Calculated properties

a collision-limit estimate on ωB97M(2)//PBE0-D3(BJ) run on gas-phase reaction Cu(hfac)2(PMe3) → Cu(hfac)2 + PMe3, hfac: hexafluoroacetylacetonato (remark: not checked against measurements) finished: upper-bound log10 k(p→∞) at 200 °C, with k in s⁻¹ = 7.5, upper-bound log10 k(p→∞) at 300 °C, with k in s⁻¹ = 9.3, upper-bound log10 k(p→∞) at 400 °C, with k in s⁻¹ = 10.5
r²SCAN+rVV10 run on Sn-alloyed polar Pca2₁ ZrO2 with Sn on 3.12% of cation sites, fully relaxed, single Zr31SnO64 SQS (remark: not checked against measurements) finished: computed band gap (counting any defect levels) = 4.2 eV